We ran r2SCAN on monoclinic AlNSc2 [C2/c, #15] and found that its CIELAB a* − b* is 1.1.
When orthorhombic CsNaO3Ti [Cmcm, #63] is calculated with r2SCAN+rVV10, the incompressibility is 68 GPa.
We ran r2SCAN on trigonal As2HgO6 [P-31m, #162] and found that its magnetic moment is 0.00 μB/atom.
When Zr4Ir2N [Fd-3m] is calculated with r2SCAN, the shear modulus G is 80 GPa and the elastic modulus (E) is 211 GPa.
When orthorhombic MgN4Ta2 [Cmcm, #63] is calculated with HSE06, the cell volume per atom is 11.0 Å³/atom.
When triclinic ordered ReSe1.5S0.5 [P-1, #2] is calculated with r2SCAN+rVV10, the calculated energy band gap is 1.20 eV.
We ran r2SCAN on Ti3MoGa2 [P-3m1] and found that its CIELAB a* − b* is 0.5.
We ran HSE06+D3 on tetragonal OSeTh [P4/nmm, #129] and found that its ΔH_f is -3.21 eV/atom.
When monoclinic Mo2O7Zn [P21, #4] is calculated with r2SCAN, of the electrons alone, at long wavelengths, the birefringence magnitude is 0.104 and the refractive index is 1.768.
We ran r2SCAN on rhombohedral In3Se4 [R-3m, #166] and found that its ΔH_f is -0.65 eV/atom.
We ran Boltzmann equation in PET-MAD, on a structure that the potential relaxed and DFT didn't on trigonal GeLiSbTe3 [P3m1, #156] (temperature: 300) and found that its mean relative phonon linewidth at 300 K (BTE, machine-learning potential) is 12.58 %.
We ran r2SCAN on a (010)-oriented surface of orthorhombic Ir5Ti6V [Cmmm, #65] and found that its work function Φ is 4.53 eV.
When Ca2RhZn6 [P-3m1] is calculated with r2SCAN, the shear modulus G is 26 GPa and the elastic modulus (E) is 68 GPa.
We ran r2SCAN+DMFT at 600 K with a fixed double counting on tetragonal AlCoNi6 [P4/mmm, #123] and found that its resistivity change with the assumed scattering rate scaled by 0.1 is 34 % and its electronic contribution to the thermal conductivity of the paramagnetic phase at 600 K (DMFT) is 30.8 W/(m·K).
We ran r2SCAN on a (011)-oriented surface of orthorhombic Fe2O5Ti [Cmc21, #36] (remark: may be polar) and found that its surface energy σ is 1.08 J/m².
When orthorhombic Bi3Ir [Pnma, #62] is calculated with LDA, the crystallographic density D_x is 12.93 g/cm3 and the DOS at E_F is 0.52 per eV per atom.